Computed values

Mg2Pd3Si2 (R3m) by r²SCAN -> elastic modulus c11 184 GPa, elastic modulus c12 109 GPa, elastic modulus c13 81.7 GPa, elastic modulus c33 183 GPa, elastic modulus c44 43.2 GPa, elastic modulus c14 -5.4 GPa
Am2O2I (No. 12) by r²SCAN -> net magnetic moment μ 2.6 μ_B/atom
cubic sodium antimonide (No. 225) by r2SCAN+rVV10 -> theoretical smallest direct gap including spin–orbit coupling (SOC) 1.00 eV [experiment: Na3Sb (α, P63/mmc): band gap 1.1 eV]
HfZnTeO6 (No. 163) by HSE -> theoretical smallest direct band-gap energy Eg,dir 4.16 eV, theoretical band gap including spin-orbit coupling 4.12 eV, theoretical smallest direct gap including spin–orbit coupling (SOC) 4.17 eV
InTiHf6 (No. 123) by r²SCAN -> Hf 5d projected DOS at the Fermi level (states/eV per Hf atom) 1.09, Ti 3d projected DOS at the Fermi level (states/eV per Ti atom) 1.49, In 5s projected DOS at the Fermi level (states/eV per In atom) 0.028, In 5p projected DOS at the Fermi level (states/eV per In atom) 0.43
InAg2La8 (No. 12) by r²SCAN -> mean Bader atomic volume of lanthanum 31.4 Å3, mean Bader atomic volume of silver 33.0 Å3, mean Bader atomic volume of indium 43.1 Å3
K3FeO4 (potassium ferrate(V)) (No. 62) by r2SCAN+U -> mass per unit volume 2.93 g/cm³
Zr3HfSr4O12 (No. 2) by r²SCAN -> density-of-states mass of conduction electrons 0.84 m0, effective density of states in the conduction band at 300 K 1.9e+19 cm⁻³, spacing of the two lowest CBs 0.07 eV, valence-band hole effective mass 4.2 m0, mh* (DOS) 13 m0, effective DOS Nv (T = 300 K) 1.2e+21 cm⁻³
BeLi4F6 (No. 9) by r²SCAN -> principal component of the electric field gradient at the beryllium site 0.083 ×10²¹ V/m², electric field gradient asymmetry η at the beryllium nucleus 0.65, magnitude of the Be quadrupole coupling constant 0.106 MHz, highest Be NQR frequency 0.057 MHz
Ba5MgZn4 (P4/mmm) by r²SCAN -> dip position in the reflection spectrum 670 nm, reflectance at the dip minimum 51 %
In3Zn2Sr3 (No. 63) by r²SCAN -> ε1 at 633 nm -4.0, ε″(633 nm) 17
Bi3MnZr5 (No. 189) by r²SCAN -> net magnetic moment μ 0.0 μ_B/atom